Computed values

Q: What does CCSD(T)//ωB97X-D3(BJ) give for the reaction SbH$_{2}$Br(g) + e⁻ → SbH$_{2}$⁻(g) + Br(g) (remark: not checked against measurements)?
A: The thermodynamic threshold (T = 0 K) is 1.30 eV.

Task: estimate the r2SCAN-D4//ωB97X-D3(BJ) result for the gas-phase dissociative electron attachment e⁻ + SnCl(NMe2)2 → SnCl(NMe2)⁻ + NMe2 (remark: not checked against measurements).
Answer: thermodynamic threshold (T = 0 K) -0.16 eV

Task: estimate the ωB97M-V//ωB97X-D3(BJ) result for the gas-phase dissociative ionization e⁻ + Sn(tBu)(NMe2) → Sn(tBu)⁺ + NMe2 + 2 e⁻ (remark: not checked against measurements).
Answer: thermodynamic threshold (T = 0 K) 9.10 eV

Q: What does ωB97M-V//ωB97X-D3(BJ) give for the gas-phase dissociative electron attachment e⁻ + Ni(OMe) → Ni + OCH3⁻ (remark: not checked against measurements; the double hybrid and the other functionals disagree)?
A: The thermodynamic threshold (T = 0 K) is 1.31 eV.

Q: What does r2SCAN-D4//ωB97X-D3(BJ) give for the gas-phase dissociative electron attachment e⁻ + TeHMe → TeH⁻ + CH3 (remark: not checked against measurements)?
A: The thermodynamic threshold (T = 0 K) is 0.04 eV.

Task: estimate the PBE0-D3(BJ)//ωB97X-D3(BJ) result for the gas-phase EI fragmentation SnOCl$_{2}$ + e⁻ → [SnOCl]⁺ (rearrangement ion) + Cl + 2e⁻ (remark: not checked against measurements).
Answer: thermodynamic threshold (T = 0 K) 11.48 eV

Q: What does r2SCAN-D4//ωB97X-D3(BJ) give for the gas-phase dissociative electron attachment e⁻ + iPr-amd → (CH3)2CHNC(CH3)N + iPr⁻ (parent molecule: the neutral radical of the N,N'-diisopropylacetamidinato ligand) (remark: not checked against measurements)?
A: The thermodynamic threshold (T = 0 K) is 3.25 eV.

Q: What does PBE0-D3(BJ)//ωB97X-D3(BJ) give for the gas-phase dissociative ionization e⁻ + GaMe3(CO) → GaMe3⁺ + CO + 2 e⁻ (remark: not checked against measurements)?
A: The thermodynamic threshold (T = 0 K) is 8.63 eV.

Task: estimate the r2SCAN-D4//ωB97X-D3(BJ) result for the gas-phase reaction e + MnCl → Mn⁺ + Cl + 2e (remark: not checked against measurements).
Answer: thermodynamic threshold (T = 0 K) 11.05 eV

Task: estimate the B2GP-PLYP-D3(BJ)//ωB97X-D3(BJ) result for dissociative ionization of gaseous BH$_{2}$Br into BH$_{2}$ + Br⁺ + 2 e⁻ by electron impact (remark: not checked against measurements).
Answer: thermodynamic threshold (T = 0 K) 16.14 eV

Q: What does ωB97M-V//ωB97X-D3(BJ) give for the gas-phase dissociative electron attachment e⁻ + IrOCl → IrCl⁻ + O (remark: not checked against measurements; a ground state's spin is unsure)?
A: The thermodynamic threshold (T = 0 K) is 3.18 eV.

Task: estimate the CCSD(T)//ωB97X-D3(BJ) result for the gas-phase dissociative ionization e⁻ + BHFCl → BFCl + H⁺ + 2 e⁻ (remark: not checked against measurements).
Answer: thermodynamic threshold (T = 0 K) 18.13 eV

Q: What does ωB97M-V//ωB97X-D3(BJ) give for dissociative electron capture by Ca(OH)$_{2}$ in the gas phase giving Ca(OH) + OH⁻ (remark: not checked against measurements)?
A: The thermodynamic threshold (T = 0 K) is 2.98 eV.

Q: What does PBE0-D3(BJ)//ωB97X-D3(BJ) give for the gas-phase dissociative ionization e⁻ + Ni(CO)3(PF3) → Ni(CO)3 + PF3⁺ + 2 e⁻ (remark: not checked against measurements)?
A: The thermodynamic threshold (T = 0 K) is 12.33 eV.

Q: What does r2SCAN-D4//ωB97X-D3(BJ) give for the gas-phase dissociative electron attachment e⁻ + MgEt(NH2) → Mg(NH2)⁻ + C2H5 (remark: not checked against measurements)?
A: The thermodynamic threshold (T = 0 K) is 1.18 eV.

Q: What does PBE0-D3(BJ)//ωB97X-D3(BJ) give for the gas-phase DI channel e⁻ + CrOCl → 2e⁻ + CrO⁺ + Cl (remark: not checked against measurements)?
A: The thermodynamic threshold (T = 0 K) is 12.48 eV.

Q: What does ωB97M-V//ωB97X-D3(BJ) give for the gas-phase dissociative electron attachment e⁻ + InCl3(NHMe2) → InCl2(NHMe2) + Cl⁻ (remark: not checked against measurements)?
A: The thermodynamic threshold (T = 0 K) is 0.51 eV.

Q: What does r2SCAN-D4//ωB97X-D3(BJ) give for the gas-phase ion-pair formation e⁻ + nHexNH2 → CH3CH2CH2CH2CH2CH2⁺ (rearranged) + NH2⁻ + e⁻ (parent molecule: hexylamine) (remark: not checked against measurements)?
A: The thermodynamic threshold (T = 0 K) is 9.62 eV.

Task: estimate the r2SCAN-D4//ωB97X-D3(BJ) result for electron-impact ion-pair formation from gas-phase Zr(OH) giving Zr⁺ + OH⁻ (remark: not checked against measurements; an atom's spin-orbit lowering may be too small).
Answer: thermodynamic threshold (T = 0 K) 9.93 eV

Q: What does PBE0-D3(BJ)//ωB97X-D3(BJ) give for the gas-phase dissociative electron attachment e⁻ + BH(NH2) → B(NH2) + H⁻ (remark: not checked against measurements)?
A: The thermodynamic threshold (T = 0 K) is 2.56 eV.

Q: What does PBE0-D3(BJ)//ωB97X-D3(BJ) give for dissociative electron capture by Co(NH$_{2}$)$_{2}$ in the gas phase giving Co(NH$_{2}$) + NH$_{2}$⁻ (remark: not checked against measurements)?
A: The thermodynamic threshold (T = 0 K) is 3.00 eV.

Task: estimate the CCSD(T)//ωB97X-D3(BJ) result for the gas-phase dissociative electron attachment e⁻ + RuCpCl → RuCp⁻ + Cl (remark: not checked against measurements; some of this molecule's thresholds have a large triples correction; a ground state's spin is unsure).
Answer: thermodynamic threshold (T = 0 K) 4.52 eV

Q: What does PBE0-D3(BJ)//ωB97X-D3(BJ) give for the gas-phase dissociative ionization e⁻ + InMe2(NHMe) → InMe(NHMe) + CH3⁺ + 2 e⁻ (remark: not checked against measurements)?
A: The thermodynamic threshold (T = 0 K) is 12.61 eV.

Q: What does r2SCAN-D4//ωB97X-D3(BJ) give for the gas-phase ion-pair formation e⁻ + C6H5I → Ph⁺ + I⁻ + e⁻ (parent molecule: iodobenzene) (remark: not checked against measurements)?
A: The thermodynamic threshold (T = 0 K) is 7.95 eV.

Task: estimate the r2SCAN-D4//ωB97X-D3(BJ) result for the gas-phase dissociative ionization e⁻ + Mo(NtBu)2H2 → Mo(NtBu)2H + H⁺ + 2 e⁻ (remark: not checked against measurements).
Answer: thermodynamic threshold (T = 0 K) 16.64 eV

Q: What does ωB97M-V//ωB97X-D3(BJ) give for the gas-phase ion-pair formation e⁻ + SiMe2(NH2)2 → SiMe(NH2)2⁺ + CH3⁻ + e⁻ (remark: not checked against measurements)?
A: The thermodynamic threshold (T = 0 K) is 9.27 eV.

Task: estimate the PBE0-D3(BJ)//ωB97X-D3(BJ) result for the gas-phase dissociative ionization e⁻ + InMe(NiPr2) → In(NiPr2) + CH3⁺ + 2 e⁻ (remark: not checked against measurements).
Answer: thermodynamic threshold (T = 0 K) 10.73 eV

Task: estimate the B2GP-PLYP-D3(BJ)//ωB97X-D3(BJ) result for the gas-phase dissociative electron attachment e⁻ + RuCl2Br2 → RuCl2Br + Br⁻ (remark: not checked against measurements).
Answer: thermodynamic threshold (T = 0 K) -0.98 eV

Q: What does r2SCAN-D4//ωB97X-D3(BJ) give for the gas-phase dissociative electron attachment e⁻ + SiCl2(NEt2) → SiCl2 + NEt2⁻ (remark: not checked against measurements)?
A: The thermodynamic threshold (T = 0 K) is 1.70 eV.

Q: What does B2GP-PLYP-D3(BJ)//ωB97X-D3(BJ) give for the gas-phase dissociative electron attachment e⁻ + WCp2H → WCpH + Cp⁻ (remark: not checked against measurements)?
A: The thermodynamic threshold (T = 0 K) is 3.80 eV.

Task: estimate the B2GP-PLYP-D3(BJ)//ωB97X-D3(BJ) result for the gas-phase dissociative ionization e⁻ + Mo(CO)2(NH3) → Mo(CO)(NH3)⁺ + CO + 2 e⁻ (remark: not checked against measurements; a ground state's spin is unsure).
Answer: thermodynamic threshold (T = 0 K) 7.73 eV

Task: estimate the ωB97M-V//ωB97X-D3(BJ) result for the gas-phase dissociative electron attachment e⁻ + Mo(NMe2) → Mo⁻ + NMe2 (remark: not checked against measurements).
Answer: thermodynamic threshold (T = 0 K) 1.56 eV